Relaxed structures from a DFT study of an adlayer of atomic P on Al-terminated NiAl(100)

They can include metastable forms and reference structures, such as a clean host or a free molecule. Learned potentials proposed many of the starting structures, and made any amorphous part.

A slab (Al48Ni36P12), relaxed in rev-vdW-DF2 with the first 48 atoms held:
96
Lattice="10.3862 0 0 -3.9947 9.5872 0 0 0 25" pbc="T T F"
Al 1.997 0.4 6
Al 5.992 1.198 6
Al -0.399 1.997 6
Al 3.595 2.796 6
Al 7.59 3.595 6
Al 1.198 4.394 6
Al 5.193 5.193 6
Al -1.198 5.992 6
Al 2.796 6.791 6
Al 6.791 7.59 6
Al 0.399 8.389 6
Al 4.394 9.188 6
Ni 0 0 7.44
Ni 3.995 0.799 7.44
Ni 7.989 1.598 7.44
Ni 1.598 2.397 7.44
Ni 5.593 3.196 7.44
Ni -0.799 3.995 7.44
Ni 3.196 4.794 7.44
Ni 7.19 5.593 7.44
Ni 0.799 6.392 7.44
Ni 4.794 7.19 7.44
Ni -1.598 7.989 7.44
Ni 2.397 8.788 7.44
Al 1.997 0.4 8.881
Al 5.992 1.198 8.881
Al -0.399 1.997 8.881
Al 3.595 2.796 8.881
Al 7.59 3.595 8.881
Al 1.198 4.394 8.881
Al 5.193 5.193 8.881
Al -1.198 5.992 8.881
Al 2.796 6.791 8.881
Al 6.791 7.59 8.881
Al 0.399 8.389 8.881
Al 4.394 9.188 8.881
Ni 0 0 10.321
Ni 3.995 0.799 10.321
Ni 7.989 1.598 10.321
Ni 1.598 2.397 10.321
Ni 5.593 3.196 10.321
Ni -0.799 3.995 10.321
Ni 3.196 4.794 10.321
Ni 7.19 5.593 10.321
Ni 0.799 6.392 10.321
Ni 4.794 7.19 10.321
Ni -1.598 7.989 10.321
Ni 2.397 8.788 10.321
Al 6.014 1.216 11.741
Al 3.593 2.797 11.73
Al 1.194 4.386 11.719
Al 5.182 5.19 11.718
Al -1.192 5.994 11.725
Al 2.794 6.796 11.729
Al 0.398 8.381 11.729
Al 1.985 0.387 11.768
Al -0.404 1.971 11.766
Al 7.582 3.575 11.755
Al 6.808 7.617 11.752
Al 4.4 9.226 11.776
Ni 4.025 0.803 13.133
Ni 1.619 2.408 13.137
Ni -0.797 3.978 13.125
Ni 7.191 5.591 13.092
Ni 4.8 7.229 13.116
Ni 2.385 8.809 13.112
Ni 5.544 3.184 13.171
Ni 3.157 4.799 13.191
Ni 0.805 6.349 13.167
Ni -1.549 7.966 13.231
Ni 8 1.644 13.339
Ni 6.361 9.584 13.275
Al 5.184 5.29 14.492
Al 2.071 0.425 14.639
Al 5.985 1.173 14.62
Al -1.205 5.94 14.602
Al 2.791 6.761 14.585
Al 0.411 8.36 14.594
Al -0.35 2.082 14.69
Al 3.598 2.844 14.688
Al 7.615 3.663 14.687
Al 1.209 4.348 14.666
Al 6.854 7.517 14.655
Al 4.254 9.119 14.776
P 6.35 9.578 15.885
P 5.736 3.65 16.266
P 3.151 7.828 16.633
P 3.103 1.196 16.776
P -1.854 4.836 16.764
P 0.306 5.361 16.814
P 5.314 0.993 16.927
P 0.487 3.135 16.866
P 2.705 3.352 16.931
P 5.438 5.753 16.881
P 7.45 6.742 16.926
P 1.013 8.363 16.903

A slab (Al48Ni36P13), relaxed in rev-vdW-DF2 with the first 48 atoms held:
97
Lattice="10.3862 0 0 -3.9947 9.5872 0 0 0 25" pbc="T T F"
Al 1.997 0.4 6
Al 5.992 1.198 6
Al -0.399 1.997 6
Al 3.595 2.796 6
Al 7.59 3.595 6
Al 1.198 4.394 6
Al 5.193 5.193 6
Al -1.198 5.992 6
Al 2.796 6.791 6
Al 6.791 7.59 6
Al 0.399 8.389 6
Al 4.394 9.188 6
Ni 0 0 7.44
Ni 3.995 0.799 7.44
Ni 7.989 1.598 7.44
Ni 1.598 2.397 7.44
Ni 5.593 3.196 7.44
Ni -0.799 3.995 7.44
Ni 3.196 4.794 7.44
Ni 7.19 5.593 7.44
Ni 0.799 6.392 7.44
Ni 4.794 7.19 7.44
Ni -1.598 7.989 7.44
Ni 2.397 8.788 7.44
Al 1.997 0.4 8.881
Al 5.992 1.198 8.881
Al -0.399 1.997 8.881
Al 3.595 2.796 8.881
Al 7.59 3.595 8.881
Al 1.198 4.394 8.881
Al 5.193 5.193 8.881
Al -1.198 5.992 8.881
Al 2.796 6.791 8.881
Al 6.791 7.59 8.881
Al 0.399 8.389 8.881
Al 4.394 9.188 8.881
Ni 0 0 10.321
Ni 3.995 0.799 10.321
Ni 7.989 1.598 10.321
Ni 1.598 2.397 10.321
Ni 5.593 3.196 10.321
Ni -0.799 3.995 10.321
Ni 3.196 4.794 10.321
Ni 7.19 5.593 10.321
Ni 0.799 6.392 10.321
Ni 4.794 7.19 10.321
Ni -1.598 7.989 10.321
Ni 2.397 8.788 10.321
Al 1.986 0.387 11.734
Al 3.599 2.804 11.742
Al 1.203 4.391 11.711
Al 5.184 5.185 11.741
Al -1.2 5.982 11.707
Al 2.797 6.801 11.712
Al 6.804 7.604 11.726
Al 0.413 8.404 11.717
Al 6.005 1.221 11.788
Al -0.412 1.964 11.752
Al 7.569 3.567 11.776
Al 4.398 9.212 11.757
Ni 3.965 0.795 13.135
Ni 1.59 2.386 13.118
Ni -0.777 3.971 13.101
Ni 7.192 5.618 13.101
Ni 0.784 6.395 13.11
Ni 4.802 7.218 13.108
Ni 3.152 4.841 13.177
Ni -1.533 7.967 13.178
Ni 2.401 8.77 13.192
Ni 8.034 1.567 13.276
Ni 5.521 3.236 13.255
Ni -3.965 9.534 13.276
Al 2.036 0.37 14.618
Al 1.143 4.413 14.613
Al 5.159 5.345 14.636
Al -1.188 5.955 14.574
Al 2.764 6.786 14.577
Al 6.853 7.537 14.627
Al 0.431 8.373 14.63
Al 5.902 1.135 14.697
Al -0.27 1.987 14.675
Al 3.427 2.871 14.653
Al 7.63 3.726 14.663
Al 4.441 9.082 14.704
P 8.027 1.618 15.812
P 5.486 3.307 15.814
P -1.975 4.991 16.721
P 4.923 0.308 16.869
P 2.718 0.671 16.93
P 0.26 4.884 16.861
P 5.609 6.433 16.869
P -2.654 7.146 16.893
P 0.402 2.659 16.963
P 2.631 2.89 16.973
P 2.714 6.786 16.963
P 0.672 7.71 16.983
P 4.387 8.293 17.028

A slab (Al48Ni36P13), relaxed in rev-vdW-DF2 with the first 48 atoms held:
97
Lattice="10.3862 0 0 -3.9947 9.5872 0 0 0 25" pbc="T T F"
Al 1.997 0.4 6
Al 5.992 1.198 6
Al -0.399 1.997 6
Al 3.595 2.796 6
Al 7.59 3.595 6
Al 1.198 4.394 6
Al 5.193 5.193 6
Al -1.198 5.992 6
Al 2.796 6.791 6
Al 6.791 7.59 6
Al 0.399 8.389 6
Al 4.394 9.188 6
Ni 0 0 7.44
Ni 3.995 0.799 7.44
Ni 7.989 1.598 7.44
Ni 1.598 2.397 7.44
Ni 5.593 3.196 7.44
Ni -0.799 3.995 7.44
Ni 3.196 4.794 7.44
Ni 7.19 5.593 7.44
Ni 0.799 6.392 7.44
Ni 4.794 7.19 7.44
Ni -1.598 7.989 7.44
Ni 2.397 8.788 7.44
Al 1.997 0.4 8.881
Al 5.992 1.198 8.881
Al -0.399 1.997 8.881
Al 3.595 2.796 8.881
Al 7.59 3.595 8.881
Al 1.198 4.394 8.881
Al 5.193 5.193 8.881
Al -1.198 5.992 8.881
Al 2.796 6.791 8.881
Al 6.791 7.59 8.881
Al 0.399 8.389 8.881
Al 4.394 9.188 8.881
Ni 0 0 10.321
Ni 3.995 0.799 10.321
Ni 7.989 1.598 10.321
Ni 1.598 2.397 10.321
Ni 5.593 3.196 10.321
Ni -0.799 3.995 10.321
Ni 3.196 4.794 10.321
Ni 7.19 5.593 10.321
Ni 0.799 6.392 10.321
Ni 4.794 7.19 10.321
Ni -1.598 7.989 10.321
Ni 2.397 8.788 10.321
Al 1.996 0.387 11.747
Al -0.404 1.968 11.749
Al 3.604 2.807 11.738
Al 7.566 3.579 11.748
Al 1.193 4.391 11.711
Al 5.182 5.188 11.745
Al -1.199 5.985 11.711
Al 2.787 6.804 11.721
Al 6.797 7.602 11.738
Al 0.415 8.386 11.722
Al 6.011 1.216 11.758
Al 4.403 9.212 11.758
Ni 4.025 0.78 13.119
Ni 1.608 2.42 13.109
Ni -0.814 3.968 13.107
Ni 7.207 5.61 13.107
Ni 0.775 6.357 13.129
Ni 4.762 7.211 13.117
Ni 5.555 3.206 13.232
Ni 3.132 4.84 13.186
Ni -1.531 7.946 13.186
Ni 2.408 8.805 13.201
Ni -3.971 9.555 13.238
Ni 7.999 1.612 13.286
Al 2.139 0.416 14.604
Al -0.371 2.074 14.644
Al 3.489 2.848 14.638
Al 7.647 3.651 14.643
Al 5.157 5.325 14.602
Al 2.763 6.789 14.609
Al 6.875 7.506 14.639
Al 0.412 8.356 14.609
Al 5.983 1.152 14.692
Al 1.149 4.371 14.658
Al -1.202 5.936 14.656
Al 4.352 9.162 14.693
P 0.103 0.029 15.812
P 5.58 3.299 15.818
P 0.4 3.017 16.838
P 8.243 4.736 16.826
P 0.039 5.222 16.846
P 5.343 6.379 16.848
P 3.031 0.961 16.863
P 2.657 3.161 16.924
P 7.519 6.878 16.924
P 5.238 0.577 16.978
P 2.431 6.796 16.983
P 0.561 8.031 16.98
P 4.129 8.259 16.982

A slab (Al48Ni36P13), relaxed in rev-vdW-DF2 with the first 48 atoms held:
97
Lattice="10.3862 0 0 -3.9947 9.5872 0 0 0 25" pbc="T T F"
Al 1.997 0.4 6
Al 5.992 1.198 6
Al -0.399 1.997 6
Al 3.595 2.796 6
Al 7.59 3.595 6
Al 1.198 4.394 6
Al 5.193 5.193 6
Al -1.198 5.992 6
Al 2.796 6.791 6
Al 6.791 7.59 6
Al 0.399 8.389 6
Al 4.394 9.188 6
Ni 0 0 7.44
Ni 3.995 0.799 7.44
Ni 7.989 1.598 7.44
Ni 1.598 2.397 7.44
Ni 5.593 3.196 7.44
Ni -0.799 3.995 7.44
Ni 3.196 4.794 7.44
Ni 7.19 5.593 7.44
Ni 0.799 6.392 7.44
Ni 4.794 7.19 7.44
Ni -1.598 7.989 7.44
Ni 2.397 8.788 7.44
Al 1.997 0.4 8.881
Al 5.992 1.198 8.881
Al -0.399 1.997 8.881
Al 3.595 2.796 8.881
Al 7.59 3.595 8.881
Al 1.198 4.394 8.881
Al 5.193 5.193 8.881
Al -1.198 5.992 8.881
Al 2.796 6.791 8.881
Al 6.791 7.59 8.881
Al 0.399 8.389 8.881
Al 4.394 9.188 8.881
Ni 0 0 10.321
Ni 3.995 0.799 10.321
Ni 7.989 1.598 10.321
Ni 1.598 2.397 10.321
Ni 5.593 3.196 10.321
Ni -0.799 3.995 10.321
Ni 3.196 4.794 10.321
Ni 7.19 5.593 10.321
Ni 0.799 6.392 10.321
Ni 4.794 7.19 10.321
Ni -1.598 7.989 10.321
Ni 2.397 8.788 10.321
Al 2.007 0.4 11.705
Al -0.409 1.994 11.707
Al 7.552 3.567 11.747
Al 1.215 4.431 11.729
Al -1.179 5.99 11.727
Al 6.784 7.567 11.724
Al 0.397 8.401 11.724
Al 4.374 9.166 11.731
Al 5.989 1.225 11.75
Al 3.63 2.828 11.771
Al 5.188 5.176 11.776
Al 2.806 6.781 11.776
Ni 4.014 0.808 13.148
Ni 1.626 2.434 13.079
Ni -0.849 3.975 13.115
Ni 7.232 5.56 13.123
Ni 6.373 9.569 13.096
Ni 7.967 1.538 13.207
Ni 0.797 6.48 13.212
Ni 4.809 7.179 13.236
Ni -1.601 7.951 13.153
Ni 2.359 8.816 13.154
Ni 3.25 4.825 13.304
Ni 5.587 3.201 13.38
Al 1.938 0.386 14.442
Al -0.347 1.965 14.486
Al 1.095 4.418 14.461
Al -1.218 5.951 14.632
Al 6.831 7.621 14.575
Al 0.317 8.403 14.644
Al 4.427 9.181 14.627
Al 5.972 1.166 14.68
Al 3.534 2.697 14.736
Al 7.67 3.526 14.675
Al 5.351 5.236 14.696
Al 2.8 6.865 14.714
P 3.002 4.695 16.093
P 2.677 1.077 16.561
P 0.043 2.722 16.732
P 0.872 4.796 16.83
P -2.064 5.423 16.908
P 3.098 8.147 16.901
P 5.896 0.436 17.012
P 6.084 5.71 16.998
P 6.718 7.861 16.951
P -0.033 8.895 16.998
P 5 9.28 16.983
P 8.227 3.188 17.055
P 1.165 1.424 18.111

A slab (Al48Ni36P13), relaxed in rev-vdW-DF2 with the first 48 atoms held:
97
Lattice="10.3862 0 0 -3.9947 9.5872 0 0 0 25" pbc="T T F"
Al 1.997 0.4 6
Al 5.992 1.198 6
Al -0.399 1.997 6
Al 3.595 2.796 6
Al 7.59 3.595 6
Al 1.198 4.394 6
Al 5.193 5.193 6
Al -1.198 5.992 6
Al 2.796 6.791 6
Al 6.791 7.59 6
Al 0.399 8.389 6
Al 4.394 9.188 6
Ni 0 0 7.44
Ni 3.995 0.799 7.44
Ni 7.989 1.598 7.44
Ni 1.598 2.397 7.44
Ni 5.593 3.196 7.44
Ni -0.799 3.995 7.44
Ni 3.196 4.794 7.44
Ni 7.19 5.593 7.44
Ni 0.799 6.392 7.44
Ni 4.794 7.19 7.44
Ni -1.598 7.989 7.44
Ni 2.397 8.788 7.44
Al 1.997 0.4 8.881
Al 5.992 1.198 8.881
Al -0.399 1.997 8.881
Al 3.595 2.796 8.881
Al 7.59 3.595 8.881
Al 1.198 4.394 8.881
Al 5.193 5.193 8.881
Al -1.198 5.992 8.881
Al 2.796 6.791 8.881
Al 6.791 7.59 8.881
Al 0.399 8.389 8.881
Al 4.394 9.188 8.881
Ni 0 0 10.321
Ni 3.995 0.799 10.321
Ni 7.989 1.598 10.321
Ni 1.598 2.397 10.321
Ni 5.593 3.196 10.321
Ni -0.799 3.995 10.321
Ni 3.196 4.794 10.321
Ni 7.19 5.593 10.321
Ni 0.799 6.392 10.321
Ni 4.794 7.19 10.321
Ni -1.598 7.989 10.321
Ni 2.397 8.788 10.321
Al 1.996 0.399 11.717
Al -0.412 1.979 11.748
Al 3.604 2.814 11.748
Al 1.201 4.394 11.711
Al 5.181 5.17 11.746
Al -1.203 5.984 11.713
Al 2.79 6.787 11.72
Al 6.8 7.592 11.716
Al 0.409 8.399 11.715
Al 4.4 9.211 11.74
Al 6.008 1.222 11.795
Al 7.57 3.567 11.793
Ni 3.965 0.81 13.14
Ni 1.593 2.391 13.121
Ni -0.762 3.98 13.133
Ni 0.795 6.396 13.141
Ni 4.786 7.193 13.071
Ni -1.565 8.002 13.141
Ni 2.411 8.749 13.144
Ni 3.132 4.844 13.198
Ni 7.169 5.61 13.161
Ni -3.947 9.548 13.204
Ni 8.046 1.562 13.287
Ni 5.52 3.222 13.288
Al -1.222 5.991 14.52
Al 2.038 0.37 14.629
Al 1.171 4.421 14.601
Al 5.113 5.324 14.628
Al 6.796 7.565 14.585
Al 0.442 8.391 14.579
Al 4.441 9.077 14.622
Al 5.928 1.104 14.716
Al -0.236 1.947 14.667
Al 3.46 2.837 14.659
Al 7.681 3.723 14.714
Al 2.813 6.832 14.754
P 8.073 1.587 15.836
P 5.569 3.286 15.838
P -1.156 7.016 16.749
P -1.556 4.851 16.85
P 1.1 7.263 16.786
P 0.985 9.513 16.805
P 2.782 0.237 16.942
P 4.374 6.024 16.867
P 6.152 7.378 16.927
P 4.122 8.271 16.9
P 0.562 2.146 16.991
P 2.784 2.44 16.99
P 0.567 4.337 16.954

A slab (Al48Ni36P14), relaxed in rev-vdW-DF2 with the first 48 atoms held:
98
Lattice="10.3862 0 0 -3.9947 9.5872 0 0 0 25" pbc="T T F"
Al 1.997 0.4 6
Al 5.992 1.198 6
Al -0.399 1.997 6
Al 3.595 2.796 6
Al 7.59 3.595 6
Al 1.198 4.394 6
Al 5.193 5.193 6
Al -1.198 5.992 6
Al 2.796 6.791 6
Al 6.791 7.59 6
Al 0.399 8.389 6
Al 4.394 9.188 6
Ni 0 0 7.44
Ni 3.995 0.799 7.44
Ni 7.989 1.598 7.44
Ni 1.598 2.397 7.44
Ni 5.593 3.196 7.44
Ni -0.799 3.995 7.44
Ni 3.196 4.794 7.44
Ni 7.19 5.593 7.44
Ni 0.799 6.392 7.44
Ni 4.794 7.19 7.44
Ni -1.598 7.989 7.44
Ni 2.397 8.788 7.44
Al 1.997 0.4 8.881
Al 5.992 1.198 8.881
Al -0.399 1.997 8.881
Al 3.595 2.796 8.881
Al 7.59 3.595 8.881
Al 1.198 4.394 8.881
Al 5.193 5.193 8.881
Al -1.198 5.992 8.881
Al 2.796 6.791 8.881
Al 6.791 7.59 8.881
Al 0.399 8.389 8.881
Al 4.394 9.188 8.881
Ni 0 0 10.321
Ni 3.995 0.799 10.321
Ni 7.989 1.598 10.321
Ni 1.598 2.397 10.321
Ni 5.593 3.196 10.321
Ni -0.799 3.995 10.321
Ni 3.196 4.794 10.321
Ni 7.19 5.593 10.321
Ni 0.799 6.392 10.321
Ni 4.794 7.19 10.321
Ni -1.598 7.989 10.321
Ni 2.397 8.788 10.321
Al 1.96 0.39 11.746
Al 3.627 2.807 11.744
Al 1.226 4.396 11.703
Al -1.195 6.006 11.7
Al 2.807 6.775 11.705
Al 6.787 7.632 11.736
Al 0.397 8.389 11.706
Al 6 1.207 11.775
Al -0.42 1.974 11.762
Al 7.568 3.579 11.764
Al 5.198 5.162 11.75
Al 4.387 9.21 11.771
Ni 3.949 0.773 13.112
Ni 1.625 2.422 13.106
Ni -0.758 4.024 13.076
Ni 7.206 5.67 13.095
Ni 0.809 6.385 13.105
Ni 4.78 7.175 13.109
Ni 3.191 4.81 13.228
Ni -1.549 7.972 13.201
Ni 2.364 8.698 13.184
Ni 10.343 0.002 13.299
Ni 7.96 1.606 13.304
Ni 5.579 3.18 13.358
Al 2.098 0.411 14.634
Al 5.847 0.998 14.633
Al -0.335 2.146 14.635
Al 3.499 2.822 14.635
Al 7.725 3.82 14.571
Al 1.153 4.408 14.618
Al 5.214 5.289 14.617
Al -1.142 5.985 14.634
Al 2.777 6.752 14.629
Al 0.394 8.322 14.641
Al 6.875 7.522 14.655
Al 4.279 9.07 14.689
P -0.017 0.056 15.811
P 7.832 1.768 15.924
P 5.804 3.093 15.915
P 0.567 2.996 16.834
P 8.298 4.882 16.792
P 0.127 5.172 16.818
P 5.062 0.369 16.93
P 5.414 6.24 16.882
P -2.852 6.998 16.949
P 2.884 0.815 16.956
P 2.829 3.051 16.95
P 2.405 6.629 17.001
P 0.508 7.807 17.013
P 4.128 8.068 16.969

A slab (Al48Ni36P14), relaxed in rev-vdW-DF2 with the first 48 atoms held:
98
Lattice="10.3862 0 0 -3.9947 9.5872 0 0 0 25" pbc="T T F"
Al 1.997 0.4 6
Al 5.992 1.198 6
Al -0.399 1.997 6
Al 3.595 2.796 6
Al 7.59 3.595 6
Al 1.198 4.394 6
Al 5.193 5.193 6
Al -1.198 5.992 6
Al 2.796 6.791 6
Al 6.791 7.59 6
Al 0.399 8.389 6
Al 4.394 9.188 6
Ni 0 0 7.44
Ni 3.995 0.799 7.44
Ni 7.989 1.598 7.44
Ni 1.598 2.397 7.44
Ni 5.593 3.196 7.44
Ni -0.799 3.995 7.44
Ni 3.196 4.794 7.44
Ni 7.19 5.593 7.44
Ni 0.799 6.392 7.44
Ni 4.794 7.19 7.44
Ni -1.598 7.989 7.44
Ni 2.397 8.788 7.44
Al 1.997 0.4 8.881
Al 5.992 1.198 8.881
Al -0.399 1.997 8.881
Al 3.595 2.796 8.881
Al 7.59 3.595 8.881
Al 1.198 4.394 8.881
Al 5.193 5.193 8.881
Al -1.198 5.992 8.881
Al 2.796 6.791 8.881
Al 6.791 7.59 8.881
Al 0.399 8.389 8.881
Al 4.394 9.188 8.881
Ni 0 0 10.321
Ni 3.995 0.799 10.321
Ni 7.989 1.598 10.321
Ni 1.598 2.397 10.321
Ni 5.593 3.196 10.321
Ni -0.799 3.995 10.321
Ni 3.196 4.794 10.321
Ni 7.19 5.593 10.321
Ni 0.799 6.392 10.321
Ni 4.794 7.19 10.321
Ni -1.598 7.989 10.321
Ni 2.397 8.788 10.321
Al 2.016 0.391 11.712
Al -0.406 1.991 11.715
Al 1.211 4.4 11.724
Al -1.19 5.993 11.72
Al 2.809 6.771 11.746
Al 6.794 7.584 11.717
Al 0.391 8.403 11.722
Al 4.386 9.192 11.713
Al 5.997 1.235 11.768
Al 3.618 2.822 11.786
Al 7.541 3.569 11.75
Al 5.177 5.168 11.773
Ni 0.005 0.005 13.102
Ni 1.596 2.368 13.114
Ni -0.849 3.97 13.088
Ni 7.211 5.587 13.105
Ni 0.803 6.426 13.133
Ni 2.386 8.777 13.118
Ni 4.026 0.819 13.165
Ni 8.031 1.567 13.219
Ni 4.813 7.225 13.18
Ni -1.608 7.964 13.205
Ni 3.16 4.826 13.299
Ni 5.552 3.191 13.423
Al 1.044 4.317 14.481
Al 1.996 0.391 14.55
Al 7.704 3.548 14.646
Al 5.261 5.348 14.601
Al -1.194 5.942 14.606
Al 6.824 7.605 14.582
Al 0.351 8.371 14.588
Al 4.442 9.181 14.588
Al 6.048 1.007 14.691
Al -0.338 1.963 14.682
Al 2.794 6.903 14.663
Al 3.423 2.692 14.8
P 5.548 3.146 15.915
P 2.88 4.801 16.059
P 0.756 5.448 16.648
P 0.722 0.648 16.748
P 2.876 1.156 16.826
P 0.346 3.265 16.848
P 8.124 5.19 16.766
P 5.875 5.175 16.924
P 6.658 8.028 16.928
P -0.15 8.741 16.907
P 5.858 0.107 17.02
P 8.547 3.042 16.996
P 2.949 7.752 16.994
P 4.698 9.109 16.957

A slab (Al48Ni36P14), relaxed in rev-vdW-DF2 with the first 48 atoms held:
98
Lattice="10.3862 0 0 -3.9947 9.5872 0 0 0 25" pbc="T T F"
Al 1.997 0.4 6
Al 5.992 1.198 6
Al -0.399 1.997 6
Al 3.595 2.796 6
Al 7.59 3.595 6
Al 1.198 4.394 6
Al 5.193 5.193 6
Al -1.198 5.992 6
Al 2.796 6.791 6
Al 6.791 7.59 6
Al 0.399 8.389 6
Al 4.394 9.188 6
Ni 0 0 7.44
Ni 3.995 0.799 7.44
Ni 7.989 1.598 7.44
Ni 1.598 2.397 7.44
Ni 5.593 3.196 7.44
Ni -0.799 3.995 7.44
Ni 3.196 4.794 7.44
Ni 7.19 5.593 7.44
Ni 0.799 6.392 7.44
Ni 4.794 7.19 7.44
Ni -1.598 7.989 7.44
Ni 2.397 8.788 7.44
Al 1.997 0.4 8.881
Al 5.992 1.198 8.881
Al -0.399 1.997 8.881
Al 3.595 2.796 8.881
Al 7.59 3.595 8.881
Al 1.198 4.394 8.881
Al 5.193 5.193 8.881
Al -1.198 5.992 8.881
Al 2.796 6.791 8.881
Al 6.791 7.59 8.881
Al 0.399 8.389 8.881
Al 4.394 9.188 8.881
Ni 0 0 10.321
Ni 3.995 0.799 10.321
Ni 7.989 1.598 10.321
Ni 1.598 2.397 10.321
Ni 5.593 3.196 10.321
Ni -0.799 3.995 10.321
Ni 3.196 4.794 10.321
Ni 7.19 5.593 10.321
Ni 0.799 6.392 10.321
Ni 4.794 7.19 10.321
Ni -1.598 7.989 10.321
Ni 2.397 8.788 10.321
Al 1.959 0.39 11.746
Al 3.626 2.806 11.744
Al 1.226 4.396 11.702
Al 5.198 5.163 11.75
Al -1.195 6.006 11.7
Al 2.806 6.774 11.705
Al 6.787 7.632 11.736
Al 0.396 8.39 11.706
Al 6 1.207 11.775
Al -0.42 1.974 11.762
Al 7.569 3.579 11.764
Al 4.387 9.211 11.771
Ni 3.947 0.774 13.112
Ni 1.625 2.422 13.107
Ni -0.756 4.024 13.076
Ni 7.205 5.67 13.093
Ni 0.806 6.386 13.105
Ni 4.779 7.176 13.108
Ni 3.192 4.809 13.227
Ni -1.549 7.972 13.201
Ni 2.364 8.698 13.184
Ni 10.343 0.001 13.301
Ni 7.961 1.605 13.306
Ni 5.58 3.18 13.357
Al 2.099 0.41 14.635
Al 5.846 0.999 14.629
Al -0.336 2.146 14.637
Al 3.499 2.823 14.635
Al 7.725 3.821 14.57
Al 1.153 4.41 14.618
Al 5.214 5.289 14.616
Al -1.143 5.987 14.635
Al 2.777 6.75 14.625
Al 0.395 8.323 14.643
Al 6.873 7.519 14.655
Al 4.276 9.068 14.691
P -0.017 0.054 15.808
P 7.831 1.768 15.924
P 5.806 3.091 15.915
P 0.565 2.976 16.844
P 8.313 4.882 16.785
P 0.146 5.154 16.82
P 5.06 0.355 16.919
P 5.425 6.244 16.878
P -2.838 6.997 16.947
P 2.88 0.796 16.959
P 2.826 3.032 16.951
P 2.417 6.627 16.998
P 0.514 7.794 17.016
P 4.137 8.071 16.975

A slab (Al48Ni36P14), relaxed in rev-vdW-DF2 with the first 48 atoms held:
98
Lattice="10.3862 0 0 -3.9947 9.5872 0 0 0 25" pbc="T T F"
Al 1.997 0.4 6
Al 5.992 1.198 6
Al -0.399 1.997 6
Al 3.595 2.796 6
Al 7.59 3.595 6
Al 1.198 4.394 6
Al 5.193 5.193 6
Al -1.198 5.992 6
Al 2.796 6.791 6
Al 6.791 7.59 6
Al 0.399 8.389 6
Al 4.394 9.188 6
Ni 0 0 7.44
Ni 3.995 0.799 7.44
Ni 7.989 1.598 7.44
Ni 1.598 2.397 7.44
Ni 5.593 3.196 7.44
Ni -0.799 3.995 7.44
Ni 3.196 4.794 7.44
Ni 7.19 5.593 7.44
Ni 0.799 6.392 7.44
Ni 4.794 7.19 7.44
Ni -1.598 7.989 7.44
Ni 2.397 8.788 7.44
Al 1.997 0.4 8.881
Al 5.992 1.198 8.881
Al -0.399 1.997 8.881
Al 3.595 2.796 8.881
Al 7.59 3.595 8.881
Al 1.198 4.394 8.881
Al 5.193 5.193 8.881
Al -1.198 5.992 8.881
Al 2.796 6.791 8.881
Al 6.791 7.59 8.881
Al 0.399 8.389 8.881
Al 4.394 9.188 8.881
Ni 0 0 10.321
Ni 3.995 0.799 10.321
Ni 7.989 1.598 10.321
Ni 1.598 2.397 10.321
Ni 5.593 3.196 10.321
Ni -0.799 3.995 10.321
Ni 3.196 4.794 10.321
Ni 7.19 5.593 10.321
Ni 0.799 6.392 10.321
Ni 4.794 7.19 10.321
Ni -1.598 7.989 10.321
Ni 2.397 8.788 10.321
Al 2.017 0.409 11.713
Al -0.398 2.011 11.72
Al 1.204 4.394 11.746
Al -1.18 6.003 11.715
Al 2.78 6.768 11.738
Al 6.789 7.588 11.712
Al 0.404 8.386 11.719
Al 4.398 9.197 11.707
Al 6.003 1.222 11.757
Al 3.586 2.806 11.785
Al 7.556 3.576 11.753
Al 5.183 5.157 11.759
Ni 0.037 0.02 13.104
Ni 4.013 0.776 13.139
Ni -0.831 4.016 13.138
Ni 7.238 5.595 13.099
Ni 4.76 7.16 13.099
Ni 2.403 8.786 13.124
Ni 8.074 1.609 13.223
Ni 1.554 2.361 13.226
Ni 0.796 6.411 13.188
Ni -1.59 8.007 13.168
Ni 5.522 3.163 13.297
Ni 3.15 4.811 13.267
Al 6.791 7.591 14.538
Al 4.453 9.151 14.492
Al 1.99 0.343 14.612
Al 1.06 4.373 14.585
Al 5.278 5.328 14.625
Al -1.217 6.054 14.611
Al 0.4 8.411 14.592
Al 6.113 1.097 14.663
Al -0.392 1.959 14.719
Al 7.687 3.623 14.658
Al 2.799 6.884 14.69
Al 3.431 2.671 14.763
P 5.553 3.225 15.802
P 3.025 4.783 16.125
P 6.189 6.433 16.697
P 5.207 8.467 16.678
P 1.008 5.522 16.807
P 3.111 1.364 16.899
P 0.083 3.544 16.95
P -1.925 6.279 16.936
P 0.384 9.104 16.93
P 6.416 0.399 16.988
P 3.109 7.863 17.037
P -2.559 9.515 16.969
P 9.929 1.049 17.082
P 8.321 4.023 17.054
